DyFe4Cu3O12 (Im-3), rhenium dopant on an iron site, site fraction 1/8 / DFT-HSE06 (remark: doubtful: the cells may be in different spin or electronic states, so their differences needn't come from the stated change) / ΔE_sub -6.79 eV
TiAl3-type Pd3In, germanium dopant on an indium site, site fraction 1/8 / DFT-r2SCAN / ΔE_sub 0.66 eV
Ga7P3As4 (R3), cadmium dopant on a gallium site (site 3 of 3), site fraction 1/14 / DFT-PBEsol / ΔE_sub 1.39 eV
Ga5Al3P6As2 (Cm), zinc dopant on an aluminum site (next to 3 As and 1 P), site fraction 1/6 / optB88-vdW (remark: doubtful: it includes the strain energy of another functional's geometry) / ΔE_sub 1.34 eV
PbS (P21/m), Au substituting for Pb (6-fold site), 1 in 16 / MS0 (remark: doubtful: it includes the strain energy of another functional's geometry) / ΔE_sub 1.78 eV
Ba2Sr3InGa5 (P-6m2), Cd substituting for Ga (3-fold site), 1 in 20 / DFT (LDA) (remark: doubtful: it includes the strain energy of another functional's geometry) / ΔE_sub 0.53 eV
ScZrBi (I4/mmm), hafnium dopant on a zirconium site, site fraction 1/10 / DFT-r2SCAN / ΔE_sub 0.34 eV
YRu2Zn2C (P4/mmm), Cl substituting for C, 1 in 4 / r2SCAN+SOC (remark: doubtful: it includes the strain energy of another functional's geometry) / ΔE_sub 0.80 eV
ScAuSnS2Se (Cmcm), Ag substituting for Au, 1 in 6 / r2SCAN+rVV10 / ΔE_sub -0.07 eV
Ti4NiC2 (Cmcm), iron dopant on a nickel site, site fraction 1/6 / DFT-PBEsol / ΔE_sub 0.48 eV
2H β-GaSe, cobalt dopant on a selenium site, site fraction 1/16 / rVV10 / ΔE_sub 3.66 eV
B2 CoGa, zirconium dopant on a gallium site, site fraction 1/16 / BEEF-vdW (remark: doubtful: it includes the strain energy of another functional's geometry) / ΔE_sub -0.68 eV